We ran GGA-PBEsol on the (100) surface of In5P2Sb3 (Imm2) (6.6 Å film) and found that its CBM depth below vacuum is 4.6 eV. We ran HSE on a freestanding sheet of hexagonal hafnium disulfide (P6_3mc) (4 layers thick) (remark: doubtful) and found that its CBM depth below vacuum is 4.9 eV. We ran GGA-PBE on a (11-20) slab of rhombohedral BaNi2Sb2Ti (R3m) (film thickness 6.4 Å) and found that its CBM depth below vacuum is 3.5 eV. We ran PBE0@PBE on a (100) slab of orthorhombic GeO4Si (Pmn2_1) (film thickness 4.1 Å) and found that its CBM depth below vacuum is 6.0 eV. When a (11-20) slab of trigonal AlGaNP (P3m1) (film thickness 3.5 Å) is calculated with HSE, the CBM depth below vacuum is 2.9 eV. When a (10-10) slab of 2H-silicon carbide (P6_3mc) (H-passivated thin film, t = 13.3 Å) is calculated with r²SCAN, the CBM depth below vacuum is 2.1 eV. We ran rev-vdW-DF2 on a freestanding sheet of r-boron nitride (1L nanosheet) and found that its CBM depth below vacuum is 1.7 eV. When BN (cubic, F-43m) is measured, the electron affinity is -0.3 eV. We ran r2SCAN+D3(BJ) on the (10-10) surface of wurtzite AlN (P63mc) (10.7 Å film) and found that its CBM depth below vacuum is 2.6 eV. As measured, AlN (P63mc) has an electron affinity of 1.9 eV. When a (11-20) slab of trigonal CaP2Zn2 (P-3m1) (film thickness 6.0 Å) is calculated with HSE, the CBM depth below vacuum is 3.2 eV. We ran LDA on a (11-20) slab of rhombohedral AsB2Sb (R3m) (film thickness 7.0 Å) and found that its CBM depth below vacuum is 5.0 eV. When a neutral vacancy on the sulfur sublattice (site 5 of 8) in a sheet of BiIr2NbS8 (supercell size: 36 atoms) is calculated with GGA-PBE (remark: doubtful), the CBM depth below vacuum is 5.7 eV. We ran LDA on a sheet of 3R-MoS2 (R3m) (1 layer) and found that its CBM depth below vacuum is 4.4 eV. In experiments on MoS2 (P63/mmc), the electron affinity is 4 eV. We ran GGA-PBEsol on a (100) slab of orthorhombic Al4GaSb5 (Imm2) (film thickness 4.4 Å) and found that its CBM depth below vacuum is 3.8 eV. We ran GGA-PBE on the (0001) surface of geikielite (MgTiO3) (R-3) (9.2 Å film) and found that its CBM depth below vacuum is 2.2 eV. We ran LDA on a (11-20) slab of trigonal Cd2Te3Zn (P3m1) (film thickness 6.9 Å) and found that its CBM depth below vacuum is 4.0 eV. We ran LDA on a (11-20) slab of trigonal AsGa2N (P3m1) (film thickness 7.1 Å) and found that its CBM depth below vacuum is 4.5 eV. When a (110) slab of zinc blende GeSi (F-43m) (H-passivated thin film, t = 3.9 Å) is calculated with LDA, the CBM depth below vacuum is 3.0 eV. When a (110) slab of tetragonal AsCaSY (P4/mmm) (film thickness 5.7 Å) is calculated with GGA-PBEsol, the CBM depth below vacuum is 3.5 eV. When a (010) slab of monoclinic AlGa2Li3O6 (C2/m) (film thickness 13.0 Å) is calculated with PBE+D3(BJ), the CBM depth below vacuum is 2.9 eV. When a (101) slab of hafnium oxide (film thickness ~9 Å) is calculated with HSE06@PBE, the CBM depth below vacuum is 1.8 eV. We ran LDA on a (11-20) slab of trigonal AlIn2Sb3 (P3m1) (film thickness 9.1 Å) and found that its CBM depth below vacuum is 3.9 eV. When a (110) slab of gallium nitride (roughly 10 Å in thickness, outermost Ga sites occupied by Al) is calculated with GGA-PBE, the CBM depth below vacuum is 3.6 eV. We ran LDA on the (010) surface of Ga3PAs2 (Imm2) (17.8 Å film) and found that its CBM depth below vacuum is 4.2 eV. When a (11-20) slab of CMgSnTe (film thickness ~8 Å, plane indexed on the ordered lattice) is calculated with GGA-PBE, the CBM depth below vacuum is 4.3 eV.